DFT results

* Mg4AsBr5 (space group P-62m): SevenNet-l3i5 (machine-learned potential) bulk modulus 31 GPa
* BiSe (space group P6₃/mmc): GFN1-xTB (tight binding) bulk modulus 116 GPa
* face-centered cubic Mg: SevenNet-l3i5 (machine-learned potential) bulk modulus 36 GPa [experiment: Mg (hcp, P63/mmc): bulk modulus 35.4 GPa (polycrystal)]
* ordered Cd₀.₈₇₅Hg₀.₁₂₅Se (space group Cm): Stillinger-Weber (force field) bulk modulus 53 GPa